DFT-LDA run on Al₂Ga₃NP₄ [C2] (remark: doubtful: it includes the strain energy of another functional's geometry) finished: formation energy = -0.54 eV/atom
r2SCAN meta-GGA run on PtSnTe [Pca21] (remark: doubtful: the average over energy may be far from the value at the Fermi level itself, and can even change the other way) finished: density of states within about 0.4 eV of the Fermi level = 0.118 states/eV per atom
DD-PBE0 run on NaBaHgSb [F-43m], neutral Hg vacancy, 32-atom cell finished: calculated widest gap near the Fermi level = 1.032 eV, calculated gap between filled and empty levels = 1.032 eV
optB86b-vdW+SOC run on MnIr₃Al₂ [P4/mmm] finished: density of states within about 0.4 eV of the Fermi level = 0.420 states/eV per atom, largest spin moment on one atom = 3.453 μB, largest orbital moment on one atom, in size = 0.049 μB
r2SCAN meta-GGA run on CaPtAl₃ [Fmm2] finished: volume = 19.6 Å³/atom
r2SCAN meta-GGA run on V₄ZnAlC₂(112̄0) surface [P6̄m2], 5.8 Å film finished: surface energy = 2.86 J/m2
BEEF-vdW run on VRh(1 0 0) surface [Cmmm], 14.4 Å film (remark: doubtful: it includes the strain energy of another functional's geometry) finished: surface energy = 2.81 J/m2
vdW-DF2 run on W₂SeTe₃ [P2₁/m], sheet, 1 layer (remark: doubtful) finished: electron affinity = 4.30 eV
r²SCAN+D3(BJ)-ATM run on SrMoF₆ [P312], neutral Li in an interstitial position, 24-atom cell finished: net spin moment of the cell = 7 μB, largest spin moment on one atom = 1.488 μB
r2SCAN meta-GGA run on Ag₂CuAl₄ [Imm2] finished: volume = 15.5 Å³/atom
r²SCAN+rVV10 run on TiNbMo [P3m1], W-on-Mo substitution, 1 in 9 finished: density of states within about 0.4 eV of the Fermi level = 1.073 states/eV per atom
HSE06 hybrid DFT run on ZrW₂MoN₂(1 1 0) surface [P4mm], 6.4 Å film (remark: doubtful: it includes the strain energy of another functional's geometry) finished: surface energy = 2.07 J/m2
vdW-DF-cx run on La₃NPBi [P2₁/m] (remark: doubtful: it includes the strain energy of another functional's geometry) finished: formation energy = -1.34 eV/atom
PBEsol+DMFT run on BaCu₃O₄ [Cmmm] finished: largest lasting moment of a d shell in the paramagnet = 0.463 μB, largest instantaneous moment of a d shell = 0.909 μB
HSE12 run on MgAgF₄ [P2₁/c] finished: density of states within about 0.4 eV of the Fermi level = 0.208 states/eV per atom
r2SCAN meta-GGA run on Mg₂HgZn₅S₈ [P3m1] finished: lattice constant a = 3.891 Å, lattice constant c = 25.70 Å
HISS run on SrCa2In2Ge [Cmcm], (010) surface, 17.5 Å film (remark: doubtful: it includes the strain energy of another functional's geometry) finished: surface energy = 0.43 J/m2
AM05 run on La₂Pt₃InGe₄ [P4̄m2], neutral antisite Ge on the Pt sublattice (5-fold site), 30-atom cell, from the pure elements (remark: doubtful: it includes the strain energy of another functional's geometry) finished: formation energy = 1.74 eV
HSE06+D3(BJ) run on 1T-NbS₂ finished: density of states within about 0.4 eV of the Fermi level = 0.391 states/eV per atom
r2SCAN meta-GGA run on VPd₆Cu₅ [Cmmm] finished: lattice constant a = 3.949 Å, lattice constant b = 11.81 Å, lattice constant c = 6.861 Å, density = 10.45 g/cm³, mean distance to the nearest neighbour = 2.597 Å, shortest distance between two atoms = 2.585 Å
HSE06+D3 run on ZrSn₂Se₆ [R3̄], sheet, 2 layers finished: ionization potential = 6.72 eV
MACE-MPA-0 (machine-learned potential) run on SrLaGa2 [P21/m] finished: volume = 29.9 Å³/atom
DFT (PBEsol) run on Zr₂TeSe [Pmc2₁] finished: mean distance from Se to its 6 nearest neighbours = 2.848 Å
SCAN run on RbLiSnBr3Cl3 [P1] (remark: doubtful: it includes the strain energy of another functional's geometry) finished: formation energy = -1.49 eV/atom